Simulation summary

PET-OMAD-S (machine-learned potential) run on SnGeAs2 [I-42d] (remark: doubtful: it relaxed to a cell whose proportions differ from the given one's by over 8%) finished: heat of formation = 0.13 eV atom⁻¹
DFT-HSE06 run on MgCdGe2P3As [P1] finished: density = 4.079 g/cc, average nearest-neighbor distance ⟨d_NN⟩ = 2.400 Å, unit cell dimension a = 5.789 Å, b = 5.834 Å, cell parameter along the c axis = 6.780 Å, mean separation ⟨d⟩ between cadmium and its 4 closest neighbors = 2.593 Å
DFT-HSE06 run on ScAuTe2 [R-3m] finished: theoretical bandgap = 1.11 eV
DFT-PBEsol run on Sc2CuSn [P4/mmm] finished: heat of formation = -0.45 eV atom⁻¹
DFT-PBEsol run on ZrAg5O3 [P31m] (remark: without LO-TO splitting) finished: highest Γ-point phonon frequency = 664 cm^-1
DD-r2SCANH run on CFC-13 [Cmc21], at 8 GPa finished: theoretical bandgap = 11.45 eV
DFT-PBEsol run on TiNbWAl [P4mm] finished: mean atomic volume = 16.1 Å³/atom
DFT (LDA) run on YCuAs [P63/mmc] finished: heat of formation = -0.96 eV atom⁻¹
DFT-PBEsol run on lithium aluminum chloride [I-4] finished: theoretical smallest direct gap = 5.870 eV
DFT-PBEsol run on InGa3PSb3 [P3m1] (remark: without LO-TO splitting) finished: highest Γ-point phonon frequency = 332 cm^-1
DFT-r2SCAN run on Sr3CaCl4Br4 [Cm] finished: effective mass of electrons = 0.39 m0
MN15 run on SrHSI [P63mc] finished: theoretical smallest direct gap = 5.709 eV
DFT-PBEsol run on MnCo2Sn [Fm-3m], +3% biaxial strain in the (001) plane, other dimensions held (remark: without LO-TO splitting) finished: highest Γ-point phonon frequency = 221 cm^-1
PET-OMat-S (machine-learned potential) run on In3Al2P3As2 [R3m] finished: mean atomic volume = 25.2 Å³/atom
r2SCAN+SOC run on MgCu2Zn [P4/mmm] finished: mean atomic volume = 13.6 Å³/atom
DFT (LDA) run on Cu2CaCl4 [P-42m] finished: heat of formation = -1.34 eV atom⁻¹